[LDA] Zr2Br3Cl5 (P1) (remark: doubtful): hole mass (harmonic mean over directions) = 2.113 m_e
[GGA-PBE] BaSi6N8 (Imm2), sulfur at the nitrogen position (S_N) (site 3 of 3), substituted fraction x = 1/16 (remark: doubtful): net spin moment of the cell = 0.111 μB, largest spin moment on one atom = 0.018 μB
[LDA] Mo2SSe3 (P3m1), neutral vacant sulfur site (Va_S), in-plane strain: -1% biaxial, plane: (0001), cell size: 24 atoms, μ_i = μ_i(pure element) (remark: doubtful: it includes the strain energy of another functional's geometry): formation energy = 3.71 eV
[rev-vdW-DF2] MgSn3O4 (Pmm2), two-dimensional (2D) nanosheet, 1L nanosheet (remark: doubtful): electron affinity = 2.91 eV